First-principles data

amorphous indium-gallium oxide (1:2 In:Ga), H atom (neighbours Ga at 1.70 Å (which has 4 O), In at 1.83 Å (4 O); nearest O at 2.25 and 2.50 Å) at an O vacancy with one H 2.4 Å away (charge 0; as H on metal; the missing O was bonded to 2 In and 1 Ga; the metals nearest to the vacant site are Ga at 1.7 Å, In at 2.0 Å, In at 2.6 Å, In at 3.1 Å and Ga at 3.5 Å) / LAK on r²SCAN geometries (remark: not checked against measurements; a learned potential made the glass; this form is never the stable one in HSE06) / ¹H isotropic hyperfine parameter a 22 MHz / ¹H hyperfine coupling tensor principal component (smallest in magnitude) 20.2 MHz / A_mid(¹H) (hyperfine principal value of intermediate magnitude) 20.6 MHz / ¹H A-tensor principal value (largest by absolute value) 25.0 MHz
amorphous InGaZnO4 (a-InGaZnO4), H atom (neighbours In at 1.80 Å (which has 4 O), In at 2.30 Å (5 O); nearest O at 2.65 and 2.77 Å) at an O vacancy holding one H (charge 0; as H on metal; the missing O was bonded to 3 In; nearest metals In at 2.0 Å, In at 2.2 Å, In at 2.3 Å, Zn at 3.1 Å and In at 3.1 Å) / HSE06 on r²SCAN geometries (remark: not checked against measurements; a learned potential made the glass; the structure isn't a minimum in HSE06; it may ionize in a larger cell; this form is never the stable one in HSE06) / ¹H isotropic hyperfine parameter a 69.2 MHz / ¹H hyperfine coupling tensor principal component (smallest in magnitude) 66.2 MHz / A_mid(¹H) (hyperfine principal value of intermediate magnitude) 66.6 MHz / ¹H A-tensor principal value (largest by absolute value) 74.8 MHz
amorphous 3:1:1 indium-gallium-zinc oxide, H atom (neighbours Zn at 1.73 Å (which has 3 O), In at 1.98 Å (5 O); nearest O at 2.72 and 2.83 Å) at an O vacancy holding one H (charge 0; as H on metal; the missing O was bonded to 2 In and 2 Zn; nearest metals Zn at 1.9 Å, In at 2.3 Å, In at 2.3 Å, Zn at 2.5 Å and Zn at 3.1 Å) / HSE06 on r²SCAN geometries (remark: not checked against measurements; a learned potential made the glass; it may ionize in a larger cell; this form is never the stable one in HSE06) / ¹H isotropic hyperfine parameter a 71.3 MHz / ¹H hyperfine coupling tensor principal component (smallest in magnitude) 66.9 MHz / A_mid(¹H) (hyperfine principal value of intermediate magnitude) 68.6 MHz / ¹H A-tensor principal value (largest by absolute value) 78.3 MHz
amorphous gallium-zinc oxide (1:2 Ga:Zn), H atom (neighbours Ga at 1.60 Å (which has 3 O); nearest O at 2.73 and 2.73 Å) at an O vacancy holding one H (charge 0; as H on metal; the missing O was bonded to 3 Ga; nearest metals Ga at 1.7 Å, Ga at 1.9 Å, Ga at 2.3 Å, Zn at 3.4 Å and Zn at 3.7 Å) / HSE06 on r²SCAN geometries (remark: not checked against measurements; a learned potential made the glass; it may ionize in a larger cell; this form is never the stable one in HSE06) / ¹H isotropic hyperfine parameter a 84 MHz / ¹H hyperfine coupling tensor principal component (smallest in magnitude) 77.0 MHz / A_mid(¹H) (hyperfine principal value of intermediate magnitude) 79.0 MHz / ¹H A-tensor principal value (largest by absolute value) 95.0 MHz
amorphous 1:1:2 indium-gallium-zinc oxide, H atom (neighbours In at 1.80 Å (which has 5 O); nearest O at 2.41 and 2.67 Å) at an O vacancy with one H 4.0 Å away (charge 0; as H on metal; the missing O was bonded to 2 In and 2 Zn; the metals nearest to the vacant site are Ga at 1.8 Å, In at 2.0 Å, Zn at 2.1 Å, Zn at 2.8 Å and Zn at 3.3 Å) / LAK on r²SCAN geometries (remark: not checked against measurements; a learned potential made the glass; this form is never the stable one in HSE06) / ¹H isotropic hyperfine parameter a 12.7 MHz / ¹H hyperfine coupling tensor principal component (smallest in magnitude) 11.4 MHz / A_mid(¹H) (hyperfine principal value of intermediate magnitude) 12.2 MHz / ¹H A-tensor principal value (largest by absolute value) 14.5 MHz